Calculated properties

With r2SCAN meta-GGA, we obtain for Ca₂Ag₂Si [C2/c] a states at the Fermi level per eV per atom of its element (Ca 3d) of 0.27, a states at the Fermi level per eV per atom of its element (Ag 4d) of 0.023 and a states at the Fermi level per eV per atom of its element (Si 3p) of 0.19.
With r2SCAN+U, we obtain for FeOF [Pnma] an elastic constant (C11) of 142 GPa, an elastic constant (C12) of 76.5 GPa, an elastic constant (C13) of 87.2 GPa, an elastic constant (C22) of 243 GPa, an elastic constant (C23) of 75.5 GPa and an elastic constant (C33) of 110 GPa.
Calculations on Ti3MoIr2 [Cmmm] with r2SCAN meta-GGA yield an elastic constant (C11) of 361 GPa, an elastic constant (C12) of 172 GPa, an elastic constant (C13) of 160 GPa, an elastic constant (C22) of 374 GPa, an elastic constant (C23) of 153 GPa and an elastic constant (C33) of 348 GPa.
With r2SCAN meta-GGA, we obtain for In₅Sb [Amm2] a unscreened plasma energy of free electrons of 6.49 eV, a least unscreened plasma energy over polarisations of 5.45 eV, a lowest plasmon of 11.74 eV, a plasmonic quality −ε1/ε2 at 633 nm of 1.3, a sunlight absorbed by an opaque piece of 17 % and a daylight through a 10 nm film of 14 %.
With r2SCAN meta-GGA, we obtain for ScFeCoSi₂ [I-4m2] (remark: metallic, and in good metals electrons carry most of the heat) a bulk over shear modulus of 1.72, a longitudinal sound speed of 7.54 km/s, a transverse sound speed of 4.31 km/s, a mean sound speed of 4.79 km/s, a Debye temperature of 598 K and a minimum lattice thermal conductivity of 1.6 W/(m K).
With r2SCAN meta-GGA, we obtain for Mg₂HfZr₂ [I4/mmm] (remark: metallic, and in good metals electrons carry most of the heat) a bulk over shear modulus of 1.68, a longitudinal sound speed of 4.53 km/s, a transverse sound speed of 2.61 km/s, a mean sound speed of 2.90 km/s, a Debye temperature of 305 K and a minimum lattice thermal conductivity of 0.68 W/(m K).
Calculations on Hf₃B₂Bi [P6₃/mmc] with r2SCAN meta-GGA yield a permittivity at 633 nm (ε1) of -3.7 and a permittivity at 633 nm (ε2) of 22.
Calculations on PbTeO3 [P41] with r2SCAN meta-GGA yield an electrons per atom (filled shells, Pb 6s) of 1.8, a band centre from the valence band top (filled shells, Pb 6s) of -5.20 eV, an electrons per atom (filled shells, Pb 6p) of 1.0, a band centre from the valence band top (filled shells, Pb 6p) of -3.00 eV, an electrons per atom (filled shells, Te 5s) of 1.3 and a band centre from the valence band top (filled shells, Te 5s) of -8.17 eV.
With r2SCAN meta-GGA, we obtain for La5MgSn3 [P63/mcm] a nearest neighbours (La–Sn) of 3.28 Å, a nearest neighbours (La–Mg) of 3.40 Å and a nearest neighbours (La–La) of 3.43 Å.
With r2SCAN meta-GGA, we obtain for HfGe(BO3)2 [R-3] a field gradient Vzz (Ge) of -1.33 ×10²¹ V/m², a field gradient's asymmetry (Ge) of 0.00, a quadrupole coupling size (Ge) of 6.32 MHz, a highest NQR line (Ge) of 1.05 MHz, a field gradient Vzz (Hf) of -6.92 ×10²¹ V/m² and a field gradient's asymmetry (Hf) of 0.00.
With r2SCAN meta-GGA, we obtain for Hf₄Fe₃Cu [P4/mmm] an absorption of a small sphere in water (400 to 700 nm) of 12 μm²/μm³ and an absorption of a small sphere in water (700 to 1350 nm) of 6.5 μm²/μm³.
With r2SCAN meta-GGA, we obtain for Ca₂CuSn₆ [Amm2] an interband ε2 (3 eV) of 12 and an interband ε2 (5 eV) of 6.4.
With HSE06 hybrid DFT, we obtain for CsRb₂MoF₆ [P2₁/c] a calculated band gap of 3.85 eV.
Calculations on TlInThCl₆ [P-31c] with r2SCAN+rVV10 yield a formation energy of -1.88 eV/atom.
With r2SCAN+rVV10, we obtain for Cs₂RuI₂F₄ [C2/m] an electron density of states mass of 6.6 m_e, an effective density of conduction states at 300 K of 4.2e+20 per cm³, a distance to the next conduction band of its spin of 0.33 eV, a distance to the conduction bottom of the other spin of 0.70 eV, a hole mass of 2.2 m_e and a hole density of states mass of 1.6 m_e.
With r2SCAN+rVV10, we obtain for Ag₃NpI₂Cl₆ [C2/m] a site moments (Np) of 2.84 μB and a site moments (I) of -0.11 μB.
Calculations on Cs₂K₂IrO₄ [C2/m] with r2SCAN meta-GGA yield a formation energy of -1.36 eV/atom.
With r2SCAN meta-GGA, we obtain for Ca5Au6Si4 [Cm] a states at the Fermi level of 0.38 per eV per atom.
Calculations on MnPd9Te2 [P4/mmm] with r2SCAN meta-GGA yield a plasma frequency of 2.81 eV, a rms Fermi velocity of 2.69 ×10⁵ m/s, a resistivity times mean free path of 18.6 ×10⁻¹⁶ Ω m², a lowest plasma frequency of 1.83 eV, a highest plasma frequency of 3.19 eV and a resistivity times mean free path along best axis of 14.6 ×10⁻¹⁶ Ω m².
With HSE06 hybrid DFT, we obtain for La6BO6N3 [Cmcm] a calculated least direct gap of 2.02 eV and a calculated band gap with spin-orbit coupling of 2.02 eV.
With r2SCAN meta-GGA, we obtain for Ba₂PdGa₃ [Fmmm] a wavelength (dip in reflectance) of 410 nm and a reflectance (dip in reflectance) of 33 %.
With r2SCAN+rVV10, we obtain for Sn₂S₃ [P2₁/m] an electron mass (at 13° from the normal to the bc plane) of 0.37 m_e, an electron mass (along b) of 0.44 m_e and an electron mass (at 13° from c) of 0.74 m_e.
Calculations on Zr₉Cu₂P₄ [P4/mbm] with r2SCAN meta-GGA yield a unscreened plasma energy of free electrons of 2.29 eV, a least unscreened plasma energy over polarisations of 1.90 eV, a lowest plasmon of 17.89 eV, a sunlight absorbed by an opaque piece of 47 %, a daylight through a 10 nm film of 28 % and a width of hyperbolic range of 0.00 eV.
With r2SCAN meta-GGA, we obtain for VFeCoIr [Pmmm] a colour CIELAB (L*) of 86, a colour CIELAB (a*) of -1, a colour CIELAB (b*) of 1 and a colour CIELAB (C*) of 1.
With r2SCAN meta-GGA, we obtain for LiBa₂NpO₆ [C2/m] a distance to the next conduction band of 1.02 eV, a hole mass of 3.7 m_e, a hole density of states mass of 11 m_e, an effective density of valence states at 300 K of 9.7e+20 per cm³ and a distance to the next valence band of 0.00 eV.
With r2SCAN+rVV10, we obtain for C18H10O3S3 [P-1] a hole mass (at 23° from [110]) of 2.7 m_e, a hole mass (at 25° from a) of 4.5 m_e and a hole mass (at 11° from [011]) of 12 m_e.
Calculations on C₂₂H₂₂Cl₂S₂ [P-1] with r2SCAN+rVV10 shifted to the HSE06 gap yield an onset of direct absorption at 1 per μm of 3.40 eV, a calculated onset above band gap of 0.16 eV, an onset of direct absorption at 10 per μm of 3.42 eV, a direct absorption at 589 nm of 0.00 per μm and an efficiency of an ideal solar cell 0.5 μm thick by direct absorption of 1.4 %.
With r2SCAN+rVV10, we obtain for Cs₂Pt₃Po₄ [Fmmm] an electron mass (along a) of 0.38 m_e, an electron mass (along c) of 0.51 m_e and an electron mass (along b) of 1.3 m_e.
With r2SCAN meta-GGA, we obtain for Pd5Ga2Ge [Pbam] a mean Bader charge (Pd) of -0.35 e, a mean Bader charge (Ga) of 0.62 e and a mean Bader charge (Ge) of 0.50 e.
With r2SCAN meta-GGA, we obtain for SrDy₂S₄ [Pnma] an elastic constant (C44) of 42.4 GPa, an elastic constant (C55) of 26.8 GPa and an elastic constant (C66) of 32.0 GPa.
With r2SCAN meta-GGA, we obtain for MgTi [Cmme] a magnetic moment of 0.00 μB/atom.
With r2SCAN+rVV10, we obtain for La₃SbPN [P2₁/m] a mean Bader charge (La) of 1.69 e, a mean Bader charge (Sb) of -1.70 e, a mean Bader charge (P) of -1.72 e and a mean Bader charge (N) of -1.66 e.